| Compound | Space group | experiment | Theory | Result |
|---|---|---|---|---|
| NaCu2ZrCl8 | P-1 | - | r²SCAN+rVV10 shifted to the HSE06 gap | n at 589 nm along the indicatrix axis 45° from the crystallographic c axis 1.69; n(589 nm) at 35° from the b axis 1.92; n (λ = 589 nm, E at 22° to a) 2.00 |
| CsTlRe2O8 | P-3m1 | - | r²SCAN+rVV10 shifted to the HSE06 gap | ordinary refractive index at 589 nm 1.82; refractive index along the c axis at 589 nm 1.80 |
| Ba2CeNbO6 | C2/m | - | r²SCAN+U shifted to the HSE06 gap | RI at 589 nm (along b) 2.07; n (λ = 589 nm, E at 10° to a) 2.08; refractive index at 589 nm nearly normal to the ab plane 2.10 |
| Mn4(C2O4)(PO4)2·2H2O | P2_1/c | - | r²SCAN+U+rVV10 shifted to the HSE06 gap | RI at 589 nm (along b) 1.59; n (λ = 589 nm, E at 32° to a) 1.63; n at 589 nm along the indicatrix axis 58° from the crystallographic c axis 1.70 |
| CsCuSc2S4 | Cmcm | - | r²SCAN shifted to the HSE06 gap | n_a(589 nm) 2.92; RI at 589 nm (along b) 2.65; refractive index along the c axis at 589 nm 3.05 |
| BaBiPuO6 | P-31c | - | r²SCAN shifted to the HSE06 gap | ordinary refractive index at 589 nm 2.52; refractive index along the c axis at 589 nm 2.12 |
| Ce2Br2Cl3 | C2/m | - | r²SCAN+U shifted to the HSE06 gap | n at 589 nm along the indicatrix axis 55° from the crystallographic c axis 1.49; n (λ = 589 nm, E at 33° to a) 2.00; n(589 nm, E nearly ⊥ ac) 2.21 |
| Li4HfIrO6 | C2 | - | r²SCAN shifted to the HSE06 gap | n(589 nm) at 10° from the b axis 2.07; n at 589 nm along the indicatrix axis 51° from the crystallographic c axis 2.16; n (λ = 589 nm, E at 34° to a) 2.29 |
| FeCr2V3(PO4)6 | P1 | - | r²SCAN+U shifted to the HSE06 gap | n at 589 nm along the indicatrix axis 51° from the crystallographic c axis 1.88; n(589 nm) at 57° from the b axis 1.89; n(589 nm) at 35° from the b axis 1.96 |
| Ag2GeSe2S | Cmc21 | - | r²SCAN+rVV10 shifted to the HSE06 gap | n_a(589 nm) 3.55; RI at 589 nm (along b) 2.97; refractive index along the c axis at 589 nm 3.35 |
| Ba2Ag2HfSe5 | C2/m | - | r²SCAN+rVV10 shifted to the HSE06 gap | n (λ = 589 nm, E at 3° to a) 2.94; RI at 589 nm (along b) 3.07; refractive index at 589 nm nearly normal to the ab plane 3.59 |
| C16H14O5 | P-1 | - | r²SCAN+rVV10 shifted to the HSE06 gap | n at 589 nm along the indicatrix axis 34° from the crystallographic c axis 1.53; n (λ = 589 nm, E at 49° to a) 2.16; n(589 nm) at 42° from the b axis 3.03 |
| KTlSiS3 | C2/m | - | r²SCAN+rVV10 shifted to the HSE06 gap | n (λ = 589 nm, E at 20° to a) 2.27; RI at 589 nm (along b) 2.32; n at 589 nm along the indicatrix axis 53° from the crystallographic c axis 2.46 |
| FrAs4O6I | P6/mmm | - | r²SCAN+rVV10 shifted to the HSE06 gap | ordinary refractive index at 589 nm 2.15; refractive index along the c axis at 589 nm 1.99 |
| YVN2 | P6_3/mmc | - | r²SCAN shifted to the HSE06 gap | ordinary refractive index at 589 nm 4.05; refractive index along the c axis at 589 nm 4.46 |
| type-IV clathrate Si | P6/mmm | Si (Fd-3m): refractive index = 3.42 (at 4000 nm), refractive index = 3.4 (rounded) | r²SCAN shifted to the HSE06 gap | ordinary refractive index at 589 nm 3.47; refractive index along the c axis at 589 nm 3.42 |
| Na3AgU2Te6 | C2/m | - | r²SCAN+rVV10 shifted to the HSE06 gap | n_a(589 nm) 1.89; RI at 589 nm (along b) 2.89; refractive index at 589 nm normal to the ab plane 2.89 |
| GdV2O4 | C2 | - | r²SCAN+U shifted to the HSE06 gap | n_a(589 nm) 0.42; RI at 589 nm (along b) 1.24; refractive index at 589 nm normal to the ab plane 2.21 |
| Ca5Cu2N4 | P4/ncc | - | r²SCAN shifted to the HSE06 gap | ordinary refractive index at 589 nm 2.47; refractive index along the c axis at 589 nm 2.98 |
| BaCaCdP2 | Cmc2_1 | - | r²SCAN+rVV10 shifted to the HSE06 gap | n_a(589 nm) 3.48; RI at 589 nm (along b) 3.72; refractive index along the c axis at 589 nm 3.32 |
| KCoAu3(CN)6 | P312 | - | r²SCAN shifted to the HSE06 gap | ordinary refractive index at 589 nm 1.95; refractive index along the c axis at 589 nm 2.04 |
| C8H14N2O9Sr | C2/c | - | r²SCAN+rVV10 shifted to the HSE06 gap | n at 589 nm along the indicatrix axis 41° from the crystallographic c axis 1.56; RI at 589 nm (along b) 1.65; n (λ = 589 nm, E at 30° to a) 1.67 |
| Li2AlBS4 | I-4 | - | r²SCAN shifted to the HSE06 gap | ordinary refractive index at 589 nm 2.20; refractive index along the c axis at 589 nm 2.21 |
| C6H10N2O2 | P-1 | - | r²SCAN+rVV10 shifted to the HSE06 gap | n at 589 nm along the indicatrix axis 34° from the crystallographic c axis 1.60; n(589 nm) at 39° from the b axis 1.63; n (λ = 589 nm, E at 5° to a) 1.74 |